Calculated properties

Q: What does LAK on r²SCAN geometries give for cubic BN (F-43m) with Si on 3.12% of the N sites (2.7×10²¹ cm⁻³) (periodic array of neutral dopants, at the undoped r2SCAN lattice, site symmetry 3m, no spin-orbit coupling) (remark: not checked against measurements; another form is close in energy, and other methods may prefer it)?
A: The share of the conduction band edge on Si is 4.2 % and the spin splitting of the conduction band edge (minority minus majority) is 0.051 eV.